[PBEsol] Al₂Cu (space group P-3m1), neutral Cu vacancy defect, 27-atom cell, Al-rich (remark: doubtful): formation enthalpy = 0.57 eV
[PBE] Al₃Sb₂P (100) surface (space group I-4m2), 10.6 Å film: E_vac − E_VBM = 4.81 eV
[r2SCAN] Zr2Au (space group I4/mmm), (100) surface, 6.6 Å film: surface formation energy = 1.81 J/m²
[PBEsol] Ni₂Cu₃ (100) surface (space group C2/m), 3.6 Å film: surface formation energy = 2.20 J/m²
[PBE] rocksalt zirconium nitride (110) surface, 4.9 Å film: WF = 3.16 eV [observed: ZrN (Fm-3m): work function 3.9 eV]
[r2SCAN] Hg₃Zn₂CdS₃Se₃ (space group P31m), neutral antisite Hg on the Se sublattice, 36-atom cell, from the pure elements: formation enthalpy = 2.78 eV
[LAK] h-BN-type magnesium oxide (11-20) surface, 8.7 Å film: electron affinity χ = 2.08 eV [observed: MgO (Fm-3m): electron affinity 1 eV]
[MACE-MPA-0 (machine-learned potential)] beta-molybdenum monoboride (001) surface (space group Cmcm), 9.2 Å film: surface formation energy = 3.36 J/m²